{"compound": "L12 LaTl3", "system": "cadmium atom occupying a thallium lattice site, 1 out of 24", "method": "DFT-r2SCAN", "length of lattice vector a [Å]": 4.858, "average distance from the dopant site to its 12 nearest neighbors [Å]": 3.406, "ΔV_atom/V_atom [%]": -0.364}
{"compound": "1T-CrTe2", "space_group": "P-3m1", "system": "sheet, 4 layers", "method": "r2SCAN+rVV10", "total magnetic moment per atom [μ_B/atom]": 0.8}